Computed values

N on O's site near the interface of amorphous Al2O3 on β-Ga2O3(-201), depth 3.3 Å in β-Ga2O3 (from interface 1) / HSE06 (remark: one site in one model; this method missed its lab check) / (+2/0) CTL referenced to the VBM of β-Ga2O3: 1.73 eV / (0/-1) CTL referenced to the VBM of β-Ga2O3: 2.77 eV